Fe2Pt [I41/amd], (001)-oriented surface, 16.9 Å thick film by EV93 -> work function 4.18 eV
LaCoPO, (100) slab, thickness ≈ 10 Å, Y substituted for the outermost La by DFT (PBEsol) -> work function 4.13 eV
LaRuSn [C2/m], (001) surface, 5.0 Å film by DFT (PBEsol) -> work function 2.80 eV
Ba2LaAg6, (10-10) slab, thickness ≈ 7 Å, indexed as {11-20} in the underlying hexagonal cell, Hg substituted for the outermost Ag by DFT (PBEsol) -> work function 3.21 eV
MoRu6, (001) slab, ~12 Å thick ({210} of the parent cubic lattice), outermost Ru replaced by Fe by N12 -> work function 3.91 eV
YPt2Ge [P63/mmc], (11-20) surface, 10.8 Å film by r2SCAN meta-GGA -> work function 4.02 eV
Fe4Rh5Zn [P4/mmm], (101)-oriented surface, 11.6 Å thick film by DFT (PBEsol) -> work function 4.22 eV
PuGe3 [Pm-3m], (111)-oriented surface, 4.8 Å thick film by PBEsol+D3(BJ) (remark: not the ground state) -> work function 3.46 eV
MgHf2S4 [C2/m], (001)-oriented surface, 11.0 Å thick film by v2-sregTM -> work function 4.85 eV
V2Pt3 [I4/mmm], (110)-oriented surface, 5.7 Å thick film by r2SCAN meta-GGA -> work function 5.00 eV
TiVGe [P4/nmm], (100)-oriented surface, 10.6 Å thick film by r2SCAN meta-GGA -> work function 4.12 eV
Rh3Pd [P4/mmm], (110)-oriented surface, 7.6 Å thick film by r²SCAN+SOC -> work function 5.08 eV
TiRuRhAl [F-43m], (110)-oriented surface, 10.6 Å thick film by HSE06 hybrid DFT -> work function 4.35 eV
HfTi4C5 [I4/m], (110)-oriented surface, 9.8 Å thick film by r²SCAN+D3(BJ)+SOC -> work function 4.26 eV
ScPt2In, (110) film, about 7 Å thick, with Cd for the outermost In by DFT-LDA (remark: doubtful) -> work function 4.40 eV
SrNi3Ge2 [P63/mmc], (10-10)-oriented surface, 3.5 Å thick film by r2SCAN meta-GGA -> work function 4.38 eV